Calculated properties

* amorphous InGaZnO4 of low density (5.24 g/cm³), O atom (bonded to 2 In and 2 Zn; 2.76 Å from the defect) at an O vacancy holding two H (charge 0; as two H on metals; the missing O was bonded to 2 Ga and 1 Zn; nearest metals Ga at 1.9 Å, Zn at 2.1 Å, Ga at 2.2 Å, In at 3.4 Å and Ga at 3.7 Å): HSE06 on r2SCAN geometries (remark: such values missed their lab check; a learned potential made the glass) quadrupole coupling C_Q of ¹⁷O -1.91 MHz